Relaxed structures from a DFT study of these cases:
- a 2-atom Mn cluster on θ-TaN(0001), with a full layer of NH in the places of the next N
- a single Mn adatom on θ-TaN(0001), with a full layer of NH in the places of the next N
- a 3-atom Mn cluster on θ-TaN(0001), with a full layer of NH in the places of the next N
- a 4-atom Mn cluster on θ-TaN(0001), with a full layer of NH in the places of the next N
- a 5-atom Mn cluster on θ-TaN(0001), with a full layer of NH in the places of the next N
- a 6-atom Mn cluster on θ-TaN(0001), with a full layer of NH in the places of the next N

They can include metastable forms and reference structures, such as a clean host or a free molecule. Learned potentials proposed many of the starting structures, and made any amorphous part.

A slab (H12Mn4N48Ta48, net moment 4.3 μB), relaxed in RPBE with the first 36 atoms held:
112
Lattice="10.1499 0 0 -5.0749 8.79 0 0 0 29.4" pbc="T T F"
Ta 0 0 2
Ta 5.075 0 2
Ta 2.537 1.465 2
Ta 7.612 1.465 2
Ta 0 2.93 2
Ta 5.075 2.93 2
Ta -2.538 4.395 2
Ta 2.537 4.395 2
Ta 0 5.86 2
Ta 5.075 5.86 2
Ta -2.538 7.325 2
Ta 2.537 7.325 2
N 3.383 0 3.44
N 8.458 0 3.44
N 0.846 1.465 3.44
N 5.921 1.465 3.44
N -1.692 2.93 3.44
N 3.383 2.93 3.44
N 0.846 4.395 3.44
N 5.921 4.395 3.44
N -1.692 5.86 3.44
N 3.383 5.86 3.44
N -4.229 7.325 3.44
N 0.846 7.325 3.44
Ta 0 0 4.88
Ta 5.075 0 4.88
Ta 2.537 1.465 4.88
Ta 7.612 1.465 4.88
Ta 0 2.93 4.88
Ta 5.075 2.93 4.88
Ta -2.538 4.395 4.88
Ta 2.537 4.395 4.88
Ta 0 5.86 4.88
Ta 5.075 5.86 4.88
Ta -2.538 7.325 4.88
Ta 2.537 7.325 4.88
N 3.38 0.003 6.342
N 0.849 1.465 6.344
N 5.921 1.468 6.34
N -1.692 2.929 6.341
N 3.384 2.931 6.348
N 0.847 4.394 6.34
N 5.923 4.388 6.34
N -1.697 5.859 6.341
N 3.378 5.858 6.338
N -4.227 7.33 6.338
N 0.844 7.324 6.336
N 3.387 8.788 6.341
Ta 0.007 0.003 7.819
Ta 5.073 0.002 7.801
Ta 2.541 1.472 7.828
Ta 7.618 1.458 7.811
Ta 0.002 2.928 7.81
Ta 5.076 2.926 7.829
Ta 2.535 4.392 7.817
Ta 7.611 4.388 7.818
Ta -0.009 5.86 7.803
Ta 5.079 5.855 7.778
Ta -2.54 7.33 7.816
Ta 2.534 7.325 7.808
N 5.937 1.468 9.247
N 0.834 4.404 9.241
N 5.931 4.364 9.241
N 3.369 5.87 9.219
N -4.229 7.337 9.23
N 0.838 7.314 9.232
N 3.374 0.011 9.256
N 0.866 1.465 9.265
N 3.386 2.948 9.294
N 8.457 2.924 9.258
N -1.719 5.86 9.259
N 3.404 8.762 9.259
Ta 5.04 5.869 10.582
Ta 7.655 1.416 10.708
Ta -0.015 2.935 10.719
Ta -0.057 5.866 10.691
Ta 0.009 8.783 10.684
Ta 0.071 0.022 10.787
Ta 2.595 1.488 10.789
Ta 5.113 2.895 10.817
Ta 7.598 4.354 10.786
Ta 2.461 4.482 10.777
Ta 2.493 7.299 10.773
Ta -2.548 7.357 10.786
N 6.001 1.37 11.961
N 8.491 2.872 11.984
N 0.775 7.336 11.961
N -1.617 8.778 11.98
N 0.855 1.547 12.097
N 0.713 4.403 12.066
N -1.712 5.867 12.11
N 3.444 8.701 12.106
N 6.141 3.991 12.486
N 2.873 5.829 12.531
N -3.948 7.734 12.535
N 3.723 2.597 12.554
Mn 4.437 6.926 12.581
Mn 4.28 4.544 12.942
Mn 6.469 5.853 12.925
H 8.289 0.262 13.039
H 0.502 1.259 13.016
H 6.003 1.304 12.979
H -1.597 2.903 12.999
Mn 1.956 3.105 12.981
H 0.398 4.801 12.957
H 0.754 7.41 12.977
H -1.581 8.728 12.995
H -1.311 5.936 13.052
H 4.128 1.91 13.204
H 6.524 3.31 13.151
H 2.137 5.913 13.239
H -3.575 8.376 13.246

A slab (H12Mn4N48Ta48, net moment 0.8 μB), relaxed in r2SCAN+rVV10 with the first 36 atoms held:
112
Lattice="10.1499 0 0 -5.0749 8.79 0 0 0 29.4" pbc="T T F"
Ta 0 0 2
Ta 5.075 0 2
Ta 2.537 1.465 2
Ta 7.612 1.465 2
Ta 0 2.93 2
Ta 5.075 2.93 2
Ta -2.538 4.395 2
Ta 2.537 4.395 2
Ta 0 5.86 2
Ta 5.075 5.86 2
Ta -2.538 7.325 2
Ta 2.537 7.325 2
N 3.383 0 3.44
N 8.458 0 3.44
N 0.846 1.465 3.44
N 5.921 1.465 3.44
N -1.692 2.93 3.44
N 3.383 2.93 3.44
N 0.846 4.395 3.44
N 5.921 4.395 3.44
N -1.692 5.86 3.44
N 3.383 5.86 3.44
N -4.229 7.325 3.44
N 0.846 7.325 3.44
Ta 0 0 4.88
Ta 5.075 0 4.88
Ta 2.537 1.465 4.88
Ta 7.612 1.465 4.88
Ta 0 2.93 4.88
Ta 5.075 2.93 4.88
Ta -2.538 4.395 4.88
Ta 2.537 4.395 4.88
Ta 0 5.86 4.88
Ta 5.075 5.86 4.88
Ta -2.538 7.325 4.88
Ta 2.537 7.325 4.88
N 8.459 0.001 6.317
N 0.844 1.465 6.317
N 5.922 1.467 6.321
N -1.69 2.927 6.318
N 3.384 2.931 6.317
N 0.843 4.395 6.321
N 5.918 4.395 6.318
N -1.69 5.863 6.318
N 3.384 5.859 6.317
N -4.228 7.323 6.321
N 0.844 7.325 6.317
N -1.691 8.789 6.317
Ta -2.538 4.395 7.748
Ta 5.077 0.005 7.768
Ta 2.537 1.465 7.761
Ta 7.614 1.464 7.772
Ta -0.001 2.928 7.772
Ta 5.073 2.932 7.772
Ta 2.532 4.395 7.768
Ta -0.001 5.862 7.772
Ta 5.073 5.858 7.772
Ta -2.535 7.326 7.772
Ta 2.537 7.325 7.761
Ta -5.073 8.785 7.768
N 8.466 0.008 9.182
N 0.834 1.462 9.182
N 5.927 1.476 9.198
N -1.691 2.929 9.178
N 3.386 2.941 9.182
N 0.833 4.395 9.198
N 5.919 4.395 9.178
N 3.386 5.848 9.182
N -1.691 5.861 9.177
N -4.223 7.314 9.198
N 0.834 7.328 9.182
N -1.684 8.781 9.182
Ta 5.089 0.024 10.639
Ta 2.537 1.464 10.615
Ta -2.537 4.395 10.553
Ta 2.509 4.395 10.638
Ta 2.537 7.325 10.615
Ta -5.061 8.766 10.638
Ta 7.637 1.439 10.674
Ta 0.01 2.895 10.674
Ta 5.04 2.938 10.674
Ta 0.01 5.894 10.673
Ta 5.039 5.852 10.673
Ta -2.513 7.351 10.673
N 3.399 0.056 11.876
N 0.887 1.422 11.875
N 3.326 2.915 11.875
N 3.325 5.875 11.875
N 0.886 7.366 11.876
N 3.399 8.732 11.876
N 5.956 1.526 12.027
N 0.774 4.395 12.026
N -4.193 7.262 12.025
N 8.671 2.557 12.349
N 5.491 4.393 12.348
N -1.481 6.226 12.346
Mn 6.877 3.122 12.77
Mn -1.068 4.391 12.77
Mn 6.875 5.665 12.766
H 3.323 0.1 12.885
H 5.669 1.03 12.872
H 0.961 1.466 12.884
H 3.326 2.829 12.884
H 1.349 4.395 12.869
H 3.327 5.96 12.884
H 0.962 7.324 12.884
H -4.48 7.759 12.869
H 3.324 8.69 12.885
H 9.068 1.861 12.982
H 4.69 4.389 12.982
H -1.078 6.923 12.976
Mn 7.6 4.394 14.878

A slab (H12Mn4N48Ta48), relaxed in RPBE with the first 36 atoms held:
112
Lattice="10.1499 0 0 -5.0749 8.79 0 0 0 29.4" pbc="T T F"
Ta 0 0 2
Ta 5.075 0 2
Ta 2.537 1.465 2
Ta 7.612 1.465 2
Ta 0 2.93 2
Ta 5.075 2.93 2
Ta -2.538 4.395 2
Ta 2.537 4.395 2
Ta 0 5.86 2
Ta 5.075 5.86 2
Ta -2.538 7.325 2
Ta 2.537 7.325 2
N 3.383 0 3.44
N 8.458 0 3.44
N 0.846 1.465 3.44
N 5.921 1.465 3.44
N -1.692 2.93 3.44
N 3.383 2.93 3.44
N 0.846 4.395 3.44
N 5.921 4.395 3.44
N -1.692 5.86 3.44
N 3.383 5.86 3.44
N -4.229 7.325 3.44
N 0.846 7.325 3.44
Ta 0 0 4.88
Ta 5.075 0 4.88
Ta 2.537 1.465 4.88
Ta 7.612 1.465 4.88
Ta 0 2.93 4.88
Ta 5.075 2.93 4.88
Ta -2.538 4.395 4.88
Ta 2.537 4.395 4.88
Ta 0 5.86 4.88
Ta 5.075 5.86 4.88
Ta -2.538 7.325 4.88
Ta 2.537 7.325 4.88
N 8.459 0.001 6.337
N 0.844 1.464 6.337
N 5.922 1.468 6.342
N -1.689 2.925 6.337
N 3.383 2.932 6.337
N 0.842 4.395 6.342
N 5.915 4.395 6.337
N -1.689 5.865 6.337
N 3.383 5.858 6.337
N -4.228 7.322 6.342
N 0.844 7.326 6.337
N -1.691 8.789 6.337
Ta 5.079 0.007 7.813
Ta 2.537 1.465 7.804
Ta 7.616 1.463 7.82
Ta 0 2.926 7.82
Ta 5.071 2.932 7.82
Ta -2.538 4.395 7.78
Ta 2.529 4.395 7.813
Ta 0 5.864 7.82
Ta 5.071 5.858 7.82
Ta -2.534 7.327 7.82
Ta 2.537 7.325 7.804
Ta -5.071 8.783 7.813
N 8.472 0.006 9.243
N 0.833 1.456 9.243
N -1.685 2.917 9.22
N 3.381 2.945 9.243
N 5.906 4.395 9.22
N 3.381 5.845 9.243
N -1.685 5.873 9.22
N 0.833 7.334 9.243
N -1.678 8.784 9.243
N 5.932 1.485 9.262
N 0.822 4.395 9.262
N -4.218 7.305 9.262
Ta -2.537 4.395 10.585
Ta 5.1 0.044 10.715
Ta 2.537 1.465 10.686
Ta 2.486 4.395 10.715
Ta 2.537 7.325 10.686
Ta -5.05 8.746 10.715
Ta 7.66 1.446 10.799
Ta -0.008 2.879 10.799
Ta 5.034 2.962 10.799
Ta 5.034 5.828 10.799
Ta -0.008 5.911 10.799
Ta -2.49 7.344 10.8
N 3.406 0.08 11.972
N 0.903 1.405 11.972
N 3.303 2.91 11.972
N 3.303 5.88 11.972
N 0.903 7.385 11.972
N 3.406 8.71 11.972
N 5.947 1.512 12.119
N 0.792 4.395 12.119
N -4.202 7.279 12.12
N -1.424 2.466 12.516
N 5.385 4.395 12.516
N -1.424 6.324 12.517
Mn 6.948 3.245 12.756
Mn -1.21 4.395 12.755
Mn -3.202 5.545 12.756
H 3.362 0.13 12.987
H 5.73 1.135 13.046
H 0.969 1.419 12.987
H 3.282 2.847 12.987
H 1.226 4.395 13.046
H 3.281 5.944 12.987
H 0.969 7.372 12.987
H -4.42 7.655 13.046
H 3.362 8.661 12.988
H -1.045 1.811 13.206
H 4.628 4.395 13.206
H -1.046 6.979 13.207
Mn -2.535 4.395 14.876

A slab (H12Mn5N48Ta48, net moment 4.2 μB), relaxed in PBEsol with the first 36 atoms held:
113
Lattice="10.1499 0 0 -5.0749 8.79 0 0 0 29.4" pbc="T T F"
Ta 0 0 2
Ta 5.075 0 2
Ta 2.537 1.465 2
Ta 7.612 1.465 2
Ta 0 2.93 2
Ta 5.075 2.93 2
Ta -2.538 4.395 2
Ta 2.537 4.395 2
Ta 0 5.86 2
Ta 5.075 5.86 2
Ta -2.538 7.325 2
Ta 2.537 7.325 2
N 3.383 0 3.44
N 8.458 0 3.44
N 0.846 1.465 3.44
N 5.921 1.465 3.44
N -1.692 2.93 3.44
N 3.383 2.93 3.44
N 0.846 4.395 3.44
N 5.921 4.395 3.44
N -1.692 5.86 3.44
N 3.383 5.86 3.44
N -4.229 7.325 3.44
N 0.846 7.325 3.44
Ta 0 0 4.88
Ta 5.075 0 4.88
Ta 2.537 1.465 4.88
Ta 7.612 1.465 4.88
Ta 0 2.93 4.88
Ta 5.075 2.93 4.88
Ta -2.538 4.395 4.88
Ta 2.537 4.395 4.88
Ta 0 5.86 4.88
Ta 5.075 5.86 4.88
Ta -2.538 7.325 4.88
Ta 2.537 7.325 4.88
N 8.46 0.001 6.31
N 0.847 1.465 6.315
N 5.919 1.465 6.313
N -1.692 2.931 6.312
N 3.384 2.929 6.314
N 0.844 4.395 6.314
N 5.92 4.393 6.314
N -1.693 5.859 6.315
N 3.384 5.858 6.309
N -4.229 7.326 6.315
N 0.842 7.323 6.311
N -1.694 8.789 6.313
Ta 7.616 1.467 7.748
Ta 2.537 7.326 7.745
Ta -0.004 8.788 7.749
Ta 0.003 0.004 7.76
Ta 2.539 1.466 7.761
Ta 0 2.932 7.757
Ta 5.076 2.927 7.758
Ta 2.539 4.395 7.755
Ta 7.611 4.395 7.759
Ta -0.004 5.859 7.759
Ta 5.075 5.859 7.756
Ta -2.539 7.326 7.76
N 3.374 0.002 9.176
N 8.463 0.006 9.161
N 5.928 1.449 9.169
N 0.856 1.473 9.18
N -1.691 2.94 9.17
N 3.394 2.929 9.18
N 0.843 4.4 9.175
N 5.914 4.383 9.179
N -1.702 5.854 9.18
N 3.386 5.86 9.158
N -4.231 7.331 9.179
N 0.837 7.324 9.163
Ta 2.517 1.488 10.628
Ta 7.633 1.462 10.589
Ta 0.018 2.937 10.618
Ta 5.067 2.931 10.641
Ta -2.545 4.423 10.62
Ta 2.537 4.396 10.612
Ta 0.006 5.843 10.647
Ta 5.075 5.865 10.612
Ta -2.554 7.317 10.629
Ta 2.546 7.313 10.567
Ta -0.008 8.775 10.592
Ta -5.067 8.782 10.652
N 3.382 5.862 11.849
N 5.978 1.377 11.898
N 0.856 4.388 11.882
N 0.889 7.324 11.901
N 5.918 7.312 11.884
N 3.36 8.751 11.884
N 3.295 0.048 12.034
N 0.801 1.486 11.97
N 3.394 2.917 11.965
N -1.684 3.02 12.006
N 5.928 4.367 11.968
N -1.692 5.893 11.983
H -1.053 3.566 12.637
H 6.199 0.727 12.726
H -2.586 8.695 12.68
H 3.169 3.458 12.816
H 5.554 4.861 12.795
H 1.397 7.321 12.806
H 3.096 8.404 12.846
H 1.22 1.622 12.903
H 0.913 4.425 12.904
H -2.041 5.49 12.87
H 3.363 5.917 12.871
H 5.867 7.286 12.906
Mn 6.759 2.847 13.067
Mn -0.761 7.428 13.081
Mn 9.005 1.407 13.181
Mn 4.334 1.454 13.151
Mn 6.686 1.183 14.788

A slab (H12Mn5N48Ta48, net moment 5.6 μB), relaxed in PBEsol with the first 36 atoms held:
113
Lattice="10.1499 0 0 -5.0749 8.79 0 0 0 29.4" pbc="T T F"
Ta 0 0 2
Ta 5.075 0 2
Ta 2.537 1.465 2
Ta 7.612 1.465 2
Ta 0 2.93 2
Ta 5.075 2.93 2
Ta -2.538 4.395 2
Ta 2.537 4.395 2
Ta 0 5.86 2
Ta 5.075 5.86 2
Ta -2.538 7.325 2
Ta 2.537 7.325 2
N 3.383 0 3.44
N 8.458 0 3.44
N 0.846 1.465 3.44
N 5.921 1.465 3.44
N -1.692 2.93 3.44
N 3.383 2.93 3.44
N 0.846 4.395 3.44
N 5.921 4.395 3.44
N -1.692 5.86 3.44
N 3.383 5.86 3.44
N -4.229 7.325 3.44
N 0.846 7.325 3.44
Ta 0 0 4.88
Ta 5.075 0 4.88
Ta 2.537 1.465 4.88
Ta 7.612 1.465 4.88
Ta 0 2.93 4.88
Ta 5.075 2.93 4.88
Ta -2.538 4.395 4.88
Ta 2.537 4.395 4.88
Ta 0 5.86 4.88
Ta 5.075 5.86 4.88
Ta -2.538 7.325 4.88
Ta 2.537 7.325 4.88
N 3.385 0 6.312
N 8.459 0 6.312
N 0.844 1.466 6.314
N 5.919 1.465 6.316
N -1.69 2.929 6.312
N 3.385 2.932 6.312
N 0.844 4.396 6.316
N 5.919 4.394 6.314
N -1.689 5.861 6.312
N 3.384 5.86 6.313
N 0.844 7.325 6.316
N 5.919 7.325 6.315
Ta 2.538 1.467 7.748
Ta -2.537 4.393 7.748
Ta -0.001 0.002 7.759
Ta 7.614 1.463 7.753
Ta -0.001 2.931 7.758
Ta 5.074 2.929 7.758
Ta 2.539 4.397 7.753
Ta -0.003 5.861 7.759
Ta 5.074 5.859 7.759
Ta -2.537 7.325 7.752
Ta 2.538 7.325 7.754
Ta -0.003 8.789 7.76
N 3.383 0 9.166
N 0.845 1.476 9.174
N 5.919 1.457 9.184
N -1.69 2.926 9.166
N 3.385 2.934 9.166
N 0.844 4.403 9.184
N 5.92 4.384 9.174
N -1.692 5.86 9.166
N 3.386 5.863 9.171
N 0.84 7.325 9.186
N 5.916 7.325 9.178
N 3.386 8.787 9.171
Ta 2.528 1.461 10.573
Ta 7.604 1.454 10.6
Ta 0.01 2.938 10.646
Ta 5.085 2.922 10.646
Ta 2.529 4.406 10.601
Ta 7.603 4.399 10.573
Ta 5.085 5.871 10.644
Ta -2.549 7.325 10.596
Ta 2.548 7.325 10.588
Ta -5.065 8.779 10.644
Ta 0.011 5.864 10.653
Ta 0.01 8.785 10.653
N 8.458 0.005 11.939
N 0.883 1.464 11.928
N 5.943 1.453 11.94
N 3.291 2.906 11.931
N 8.366 2.954 11.931
N 0.869 4.407 11.94
N 5.958 4.396 11.928
N 3.383 5.855 11.939
N -4.209 7.325 11.877
N 0.884 7.325 11.932
N 3.306 0.008 11.973
N -1.769 5.852 11.972
H -2.396 5.894 12.812
H -2.396 8.756 12.812
H 6.438 1.399 12.855
H 1.33 1.507 12.871
H 2.756 2.886 12.854
H 7.83 2.974 12.853
H 6.405 4.353 12.871
H 1.363 4.46 12.855
H 3.168 6.222 12.882
H 1.327 7.325 12.868
H 5.903 7.326 12.901
H 3.167 8.428 12.882
Mn -0.797 1.573 13.103
Mn 4.277 4.287 13.102
Mn 4.297 1.467 13.178
Mn -0.778 4.393 13.179
Mn -0.786 7.325 13.168

A slab (H12Mn5N48Ta48), relaxed in PBEsol with the first 36 atoms held:
113
Lattice="10.1499 0 0 -5.0749 8.79 0 0 0 29.4" pbc="T T F"
Ta 0 0 2
Ta 5.075 0 2
Ta 2.537 1.465 2
Ta 7.612 1.465 2
Ta 0 2.93 2
Ta 5.075 2.93 2
Ta -2.538 4.395 2
Ta 2.537 4.395 2
Ta 0 5.86 2
Ta 5.075 5.86 2
Ta -2.538 7.325 2
Ta 2.537 7.325 2
N 3.383 0 3.44
N 8.458 0 3.44
N 0.846 1.465 3.44
N 5.921 1.465 3.44
N -1.692 2.93 3.44
N 3.383 2.93 3.44
N 0.846 4.395 3.44
N 5.921 4.395 3.44
N -1.692 5.86 3.44
N 3.383 5.86 3.44
N -4.229 7.325 3.44
N 0.846 7.325 3.44
Ta 0 0 4.88
Ta 5.075 0 4.88
Ta 2.537 1.465 4.88
Ta 7.612 1.465 4.88
Ta 0 2.93 4.88
Ta 5.075 2.93 4.88
Ta -2.538 4.395 4.88
Ta 2.537 4.395 4.88
Ta 0 5.86 4.88
Ta 5.075 5.86 4.88
Ta -2.538 7.325 4.88
Ta 2.537 7.325 4.88
N 8.459 0.001 6.311
N 0.844 1.465 6.311
N 5.922 1.467 6.315
N -1.688 2.925 6.31
N 3.383 2.931 6.31
N 0.842 4.395 6.315
N 5.914 4.395 6.31
N -1.688 5.865 6.31
N 3.383 5.859 6.31
N -4.228 7.323 6.315
N 0.844 7.325 6.311
N -1.691 8.789 6.311
Ta 7.61 4.395 7.726
Ta 5.078 0.005 7.76
Ta 2.538 1.464 7.752
Ta 7.617 1.463 7.763
Ta 0 2.925 7.763
Ta 5.07 2.932 7.761
Ta 2.53 4.395 7.758
Ta 0 5.865 7.763
Ta 5.07 5.858 7.761
Ta -2.533 7.328 7.763
Ta 2.538 7.326 7.752
Ta -5.072 8.785 7.76
N -1.684 2.918 9.145
N 5.904 4.395 9.143
N -1.684 5.872 9.145
N 8.471 0.008 9.165
N 0.835 1.458 9.165
N 5.928 1.476 9.181
N 3.383 2.942 9.163
N 0.831 4.395 9.182
N 3.383 5.848 9.163
N -4.222 7.314 9.181
N 0.835 7.332 9.165
N -1.679 8.782 9.165
Ta -2.535 4.396 10.475
Ta 5.094 0.033 10.621
Ta 2.539 1.464 10.587
Ta 2.503 4.395 10.618
Ta 2.539 7.327 10.587
Ta -5.056 8.757 10.621
Ta 7.637 1.452 10.67
Ta 0.007 2.895 10.672
Ta 5.044 2.942 10.66
Ta 5.043 5.848 10.659
Ta 0.006 5.895 10.672
Ta -2.513 7.339 10.67
N 3.393 0.06 11.849
N 0.895 1.422 11.849
N 3.327 2.912 11.844
N 3.326 5.878 11.844
N 0.895 7.369 11.85
N 3.392 8.73 11.849
N 5.94 1.516 11.973
N 0.804 4.395 11.967
N 5.939 7.275 11.973
N 5.45 4.395 12.309
N -1.429 2.495 12.382
N -1.428 6.295 12.39
Mn 6.936 3.224 12.639
Mn -1.165 4.393 12.588
Mn 6.935 5.566 12.635
H 3.312 0.122 12.866
H 5.735 1.147 12.909
H 0.985 1.471 12.866
H -0.99 1.717 12.903
H 3.326 2.841 12.863
H 1.203 4.398 12.913
H 3.327 5.949 12.863
H -0.984 7.082 12.895
H 0.988 7.322 12.866
H -4.412 7.642 12.911
H 3.313 8.672 12.866
H 4.656 4.393 12.967
Mn 8.173 3.241 14.499
Mn -1.966 5.569 14.475

A slab (H12Mn5N48Ta48, net moment 2.9 μB), relaxed in PBEsol with the first 36 atoms held:
113
Lattice="10.1499 0 0 -5.0749 8.79 0 0 0 29.4" pbc="T T F"
Ta 0 0 2
Ta 5.075 0 2
Ta 2.537 1.465 2
Ta 7.612 1.465 2
Ta 0 2.93 2
Ta 5.075 2.93 2
Ta -2.538 4.395 2
Ta 2.537 4.395 2
Ta 0 5.86 2
Ta 5.075 5.86 2
Ta -2.538 7.325 2
Ta 2.537 7.325 2
N 3.383 0 3.44
N 8.458 0 3.44
N 0.846 1.465 3.44
N 5.921 1.465 3.44
N -1.692 2.93 3.44
N 3.383 2.93 3.44
N 0.846 4.395 3.44
N 5.921 4.395 3.44
N -1.692 5.86 3.44
N 3.383 5.86 3.44
N -4.229 7.325 3.44
N 0.846 7.325 3.44
Ta 0 0 4.88
Ta 5.075 0 4.88
Ta 2.537 1.465 4.88
Ta 7.612 1.465 4.88
Ta 0 2.93 4.88
Ta 5.075 2.93 4.88
Ta -2.538 4.395 4.88
Ta 2.537 4.395 4.88
Ta 0 5.86 4.88
Ta 5.075 5.86 4.88
Ta -2.538 7.325 4.88
Ta 2.537 7.325 4.88
N 3.383 0 6.311
N 8.459 0.001 6.311
N 0.844 1.468 6.314
N 5.92 1.462 6.309
N -1.689 2.931 6.313
N 3.383 2.927 6.308
N 0.841 4.395 6.313
N 5.922 4.395 6.308
N -1.689 5.86 6.313
N 3.383 5.862 6.307
N -4.229 7.328 6.309
N 0.843 7.322 6.313
Ta 5.078 2.929 7.749
Ta 2.533 4.395 7.737
Ta 0 0.007 7.761
Ta 2.534 1.463 7.757
Ta 7.613 1.466 7.756
Ta 0 2.933 7.773
Ta -2.538 4.396 7.758
Ta 0 5.857 7.771
Ta 5.078 5.863 7.75
Ta -2.538 7.325 7.757
Ta 2.535 7.328 7.755
Ta -0.001 8.785 7.761
N 3.394 2.924 9.12
N 3.393 5.87 9.122
N 3.381 0.011 9.17
N 0.845 1.477 9.178
N 5.913 1.462 9.163
N -1.69 2.936 9.173
N 0.842 4.393 9.177
N 5.921 4.396 9.155
N -1.692 5.858 9.173
N 0.847 7.312 9.175
N 5.909 7.328 9.166
N 3.381 8.778 9.167
Ta 2.623 4.392 10.538
Ta 10.134 0.013 10.619
Ta 2.545 1.46 10.643
Ta 7.603 1.455 10.613
Ta 5.099 2.91 10.613
Ta 7.592 4.396 10.615
Ta 5.091 5.882 10.619
Ta -2.549 7.334 10.616
Ta 2.543 7.326 10.631
Ta -0.005 8.772 10.62
Ta -0.046 2.948 10.678
Ta -0.043 5.839 10.669
N 5.921 1.436 11.85
N 8.457 0.004 11.851
N 3.436 2.896 11.87
N 8.395 2.908 11.86
N -1.753 5.881 11.858
N 3.415 5.875 11.897
N -4.233 7.352 11.856
N -1.684 8.779 11.854
N 0.879 1.5 11.977
N 5.865 4.391 11.971
N 0.856 7.286 11.963
N 0.373 4.392 12.315
Mn 1.776 3.112 12.711
Mn 1.783 5.649 12.745
H 0.678 0.964 12.831
Mn 4.037 4.358 12.848
H 6.448 4.378 12.822
H 3.356 0.067 12.872
H 5.885 1.5 12.868
H 8.411 2.827 12.879
H -1.747 5.963 12.877
H 5.893 7.291 12.875
H 0.678 7.718 12.881
H 3.34 8.721 12.869
H -0.402 4.406 12.994
H 1.466 2.616 14.324
Mn 2.743 3.716 14.722
Mn 2.51 5.933 14.929
H 3.239 4.681 16.071

A slab (H12Mn5N48Ta48, net moment 0.5 μB), relaxed in PBEsol with the first 36 atoms held:
113
Lattice="10.1499 0 0 -5.0749 8.79 0 0 0 29.4" pbc="T T F"
Ta 0 0 2
Ta 5.075 0 2
Ta 2.537 1.465 2
Ta 7.612 1.465 2
Ta 0 2.93 2
Ta 5.075 2.93 2
Ta -2.538 4.395 2
Ta 2.537 4.395 2
Ta 0 5.86 2
Ta 5.075 5.86 2
Ta -2.538 7.325 2
Ta 2.537 7.325 2
N 3.383 0 3.44
N 8.458 0 3.44
N 0.846 1.465 3.44
N 5.921 1.465 3.44
N -1.692 2.93 3.44
N 3.383 2.93 3.44
N 0.846 4.395 3.44
N 5.921 4.395 3.44
N -1.692 5.86 3.44
N 3.383 5.86 3.44
N -4.229 7.325 3.44
N 0.846 7.325 3.44
Ta 0 0 4.88
Ta 5.075 0 4.88
Ta 2.537 1.465 4.88
Ta 7.612 1.465 4.88
Ta 0 2.93 4.88
Ta 5.075 2.93 4.88
Ta -2.538 4.395 4.88
Ta 2.537 4.395 4.88
Ta 0 5.86 4.88
Ta 5.075 5.86 4.88
Ta -2.538 7.325 4.88
Ta 2.537 7.325 4.88
N 3.384 -0.001 6.316
N 8.459 0 6.316
N 0.845 1.464 6.316
N 5.923 1.459 6.31
N -1.691 2.928 6.313
N 3.379 2.928 6.307
N 0.843 4.395 6.312
N 5.924 4.396 6.303
N -1.691 5.862 6.313
N 3.38 5.862 6.309
N -4.227 7.33 6.311
N 0.845 7.326 6.317
Ta 5.075 2.926 7.729
Ta -2.533 4.395 7.748
Ta 2.535 4.395 7.75
Ta 5.075 5.863 7.734
Ta 0 0.002 7.767
Ta 2.536 1.462 7.762
Ta 7.614 1.46 7.764
Ta -0.002 2.93 7.762
Ta -0.002 5.86 7.763
Ta -2.536 7.329 7.764
Ta 2.536 7.327 7.765
Ta 0 8.788 7.766
N 3.38 2.927 9.134
N 5.925 4.394 9.117
N 3.381 5.862 9.144
N 3.384 0.001 9.188
N 0.847 1.46 9.189
N 5.928 1.453 9.154
N 8.449 2.926 9.176
N 0.845 4.397 9.171
N -1.7 5.864 9.177
N -4.224 7.333 9.159
N 0.847 7.326 9.192
N 3.385 8.788 9.19
Ta 5.073 2.916 10.536
Ta 7.625 1.438 10.646
Ta 2.525 1.48 10.647
Ta -0.008 2.928 10.626
Ta -2.533 4.394 10.605
Ta 2.52 4.393 10.625
Ta -0.011 5.865 10.63
Ta 5.074 5.866 10.553
Ta -2.521 7.354 10.646
Ta 0.022 0.011 10.661
Ta 2.52 7.312 10.653
Ta 0.017 8.781 10.661
N 5.86 4.381 11.818
N 0.843 1.49 11.882
N 5.956 1.495 11.94
N 3.412 3.018 11.864
N 0.819 4.396 11.859
N 3.406 5.796 11.911
N -4.188 7.303 11.939
N 0.835 7.305 11.886
N 3.404 0.071 12.005
N 8.41 2.935 11.959
N -1.775 5.859 11.978
N 3.403 8.739 12.008
H -1.202 3.025 12.833
H -1.168 5.772 12.807
Mn 4.315 7.129 12.845
H 8.157 0.42 12.869
H 0.88 1.464 12.901
Mn 4.318 1.707 12.862
H 0.976 4.393 12.87
Mn 6.585 5.757 12.94
H 0.878 7.329 12.906
H -1.992 8.4 12.871
Mn 6.587 3.035 12.952
Mn 4.25 4.443 13.035
H 4.921 3.056 13.944
H 2.915 4.242 13.931
H 5.069 5.707 13.93
H 7.187 4.484 13.959
H 3.523 4.717 14.435
